First-principles data

| Crystal | Symmetry | System | Functional | Remark | Result |
|---|---|---|---|---|---|
| Ca1 Se2 Sn1 Sr2 Te2 | P2/m, No. 10 | [001], [010] shear strain component = +3.6% | MACE-MPA-0 (machine-learned potential) | - | strain energy per atom 3.073 meV/atom; shearing stress (τ) 0.838 GPa |
| Bi4 Ge1 Te7 | P-3m1, No. 164 | -1% (0001) biaxial strain | r²SCAN+rVV10 | - | strain energy per atom 1.549 meV/atom; average of the two in-plane principal stresses (tension taken as positive) -0.741 GPa |
| Bi3AsSe6 | R3m | +2% biaxial strain in the (0001) plane, other dimensions held | r²SCAN+D3(BJ) | - | strain energy per atom 7.555 meV/atom; average of the two in-plane principal stresses (tension taken as positive) 2.123 GPa |
| SiC | P-6m2 | -3% uniaxial strain along [0001] | r²SCAN+rVV10 | - | strain energy per atom 1.402 meV/atom; longitudinal stress in uniaxial tension (+) or compression (−) -1.045 GPa |
| cubic perovskite CsHgF3 | Pm-3m, No. 221 | -2.4% (111) biaxial strain | DFT (r2SCAN) | - | strain energy per atom 5.060 meV/atom; average of the two in-plane principal stresses (tension taken as positive) -1.577 GPa |
| Al2 As3 B1 | P3m1, No. 156 | -1% [0001] uniaxial strain | N12 | - | strain energy per atom 1.129 meV/atom; longitudinal stress in uniaxial tension (+) or compression (−) -1.816 GPa |
| Ti6Nb4CoPd | I4/mmm | +1.5% biaxial strain in the (110) plane | DFT-LDA | doubtful | strain energy per atom 2.850 meV/atom |
| O8 Ti1 Zr3 | P-43m, No. 215 | +0.8% (001) biaxial strain | AM05 | - | strain energy per atom 1.582 meV/atom; average of the two in-plane principal stresses (tension taken as positive) 3.275 GPa |